pyrite iridium(IV) oxide(111) slab / DFT-r2SCAN / r2SCAN-calculated hydrogen adsorption energy ΔE_H: -1.07 eV / ΔE$_{ads}$(CH$_3$) at the r²SCAN level: 0.08 eV / difference in adsorption energy (H minus CH$_3$) at the r2SCAN level: -1.15 eV
Ni$_2$Zn$_3$Ge(100) slab [Fd$\bar{3}$m, No. 227], slab: large / DFT-r2SCAN / r2SCAN-calculated hydrogen adsorption energy ΔE_H: -0.54 eV / ΔE$_{ads}$(CO) at the r²SCAN level: -1.46 eV / difference in adsorption energy (H minus CO) at the r2SCAN level: 0.92 eV
LiAu$_7$(114) slab [I4/mmm, No. 139], slab: large / DFT-r2SCAN / r2SCAN-calculated hydrogen adsorption energy ΔE_H: -0.08 eV / r2SCAN-calculated oxygen adsorption energy ΔE_O: 1.73 eV / E$_{ads}$(H) − E$_{ads}$(O) (r2SCAN): -1.81 eV
L12 Pt$_3$Sn(111) slab [Pm$\bar{3}$m, No. 221], slab: large / DFT-r2SCAN / r2SCAN-calculated hydrogen adsorption energy ΔE_H: -0.71 eV / r2SCAN-calculated sulfur adsorption energy ΔE_S: -1.45 eV / E$_{ads}$(H) − E$_{ads}$(S) (r2SCAN): 0.74 eV
Pd$_3$Pb$_3$Bi$_4$ [I4/m, No. 87], slab: large / DFT-r2SCAN (remark: +0.23 eV on another face) / r2SCAN-calculated hydrogen adsorption energy ΔE_H: -0.09 eV
RhCu12Ga3 [P4/mmm], (114) surface, slab: large / DFT-r2SCAN / r2SCAN-calculated hydrogen adsorption energy ΔE_H: -0.64 eV / ΔE$_{ads}$(CH$_3$) at the r²SCAN level: 0.65 eV / difference in adsorption energy (H minus CH$_3$) at the r2SCAN level: -1.29 eV
Pd36B7 [C2], (001) surface, slab: large / DFT-r2SCAN / r2SCAN-calculated hydrogen adsorption energy ΔE_H: -0.79 eV / r2SCAN-calculated oxygen adsorption energy ΔE_O: 0.89 eV / E$_{ads}$(H) − E$_{ads}$(O) (r2SCAN): -1.68 eV
Pt5Au4 [I4/mmm], (301) surface / DFT-r2SCAN / r2SCAN-calculated hydrogen adsorption energy ΔE_H: -0.58 eV / r2SCAN-calculated sulfur adsorption energy ΔE_S: -2.00 eV / E$_{ads}$(H) − E$_{ads}$(S) (r2SCAN): 1.42 eV
ScTi$_2$GeN$_2$(10$\bar{1}$0) slab [P6$_3$/mmc, No. 194], slab: large / DFT-r2SCAN / r2SCAN-calculated hydrogen adsorption energy ΔE_H: 0.09 eV
HfTi3N4 [I4/mmm], (100) surface / DFT-r2SCAN / r2SCAN-calculated hydrogen adsorption energy ΔE_H: -0.37 eV / r2SCAN-calculated sulfur adsorption energy ΔE_S: -1.37 eV / E$_{ads}$(H) − E$_{ads}$(S) (r2SCAN): 1.00 eV
cobalt monophosphide(100) slab [P2$_1$/c, No. 14], slab: large / DFT-r2SCAN / r2SCAN-calculated hydrogen adsorption energy ΔE_H: -0.18 eV / r2SCAN-calculated sulfur adsorption energy ΔE_S: -0.28 eV / E$_{ads}$(H) − E$_{ads}$(S) (r2SCAN): 0.10 eV
Pt$_3$Ge(101) slab [I4/mcm, No. 140], slab: large / DFT-r2SCAN / r2SCAN-calculated hydrogen adsorption energy ΔE_H: -0.61 eV / r2SCAN-calculated sulfur adsorption energy ΔE_S: -1.58 eV / E$_{ads}$(H) − E$_{ads}$(S) (r2SCAN): 0.97 eV